DFT results

| Crystal | Case | Method | Remark | Electric quadrupole coupling constant C_Q of the O-17 nucleus [MHz] |
|---|---|---|---|---|
| amorphous-phase InGaZnO<sub>4</sub> | O atom (bonded to 1 In and 2 Zn; 3.81 Å from the defect) at an O vacancy holding one H (charge -1; as H on metal; the missing O was bonded to 2 Ga and 1 Zn; nearest metals Zn at 1.6 Å, Ga at 1.8 Å, Ga at 1.9 Å, Zn at 3.2 Å and In at 3.3 Å) | HSE06 on r2SCAN geometries | such values missed their lab check; a learned potential made the glass; it may ionize in a larger cell; metals trap two of the electrons, and in HSE06 such forms are almost never as stable as charge +1 | 2.74 |